tetragonal zirconium oxysulfide by r²SCAN → energy of formation -2.77 eV/atom
GdAgTe2 (space group P-421m, tetragonal), temperature: 300, grain: 20, mass of: Ag, mass: 197.0 by Boltzmann equation in r2SCAN, with Ag's mass set to 197 (remark: without scattering by spins) → mean lattice thermal conductivity at 300 K by the Boltzmann equation in r2SCAN, with one element's mass changed 0.76 W/(m K), lattice thermal conductivity in its best direction at 300 K by the Boltzmann equation in r2SCAN, with one element's mass changed 0.78 W/(m K), lattice thermal conductivity in its worst direction at 300 K by the Boltzmann equation in r2SCAN, with one element's mass changed 0.72 W/(m K), ratio of the best direction's lattice thermal conductivity to the worst's at 300 K by the Boltzmann equation in r2SCAN, with one element's mass changed 1.08, mean lattice thermal conductivity with one isotope of each element at 300 K by the Boltzmann equation in r2SCAN, with one element's mass changed 0.76 W/(m K), lattice thermal conductivity along a at 300 K by the Boltzmann equation in r2SCAN, with one element's mass changed 0.78 W/(m K)
Nb8Os (space group I4/mmm), (321) surface by r²SCAN → surface energy 2.64 J/m2
CaAg10Zn2 (space group Fmmm, orthorhombic), (1 1 1)-oriented surface by r²SCAN → surface energy 0.92 J/m2
TiV2GaC2 (space group P63/mmc, hexagonal) by r²SCAN → phonon-limited resistivity at 300 K along the best direction in r2SCAN, with any correction for spin-orbit coupling 17.12 μΩ cm
Heusler Co2FeGa by Meep, on r2SCAN → contrast of the mask's dense lines 97.5 %, mask's difference in best focus between two pitches 6.2 nm
B11 TiAg (space group P4/nmm, tetragonal) by r²SCAN → theoretical band gap 0.00 eV
BaBiSb (space group P21/m, monoclinic) by r2SCAN, with independent particles → film's extinction coefficient k at 365 nm 2.26, film's refractive index n at 365 nm 2.42
ErMn6Sn6 (space group P6/mmm, hexagonal), (10-11)-oriented surface by r²SCAN → work function 4.36 eV
Tb6ScS8 (space group Fm-3m, cubic) by r²SCAN → volume 22.2 Å³/atom
Ce2ZnSb4 (space group P-4m2, tetragonal) by r²SCAN → energy of formation -0.88 eV/atom
SnS (space group Cmcm) by r2SCAN+rVV10 → energy of formation -0.29 eV/atom; vs experiment: SnS (Pnma): formation enthalpy -100 kJ/mol (298 K)
Ta2Si (space group I4/mcm), (001) surface by r²SCAN → surface energy 2.81 J/m2
MgPdAl (space group Pnma, orthorhombic) by r2SCAN+rVV10 → volume 16.5 Å³/atom
defect chalcopyrite CdGa2Se4 (space group I-4) by r2SCAN+rVV10 → density 5.28 g/cm³, energy above competing phases -18 meV/atom, cohesive energy 3.33 eV/atom; vs experiment: density 5.32 g/cm³ (defect chalcopyrite)
PrAg2Sn2 (space group I4/mmm, tetragonal) by r2SCAN+rVV10 → shear modulus 29 GPa, Young's modulus 78 GPa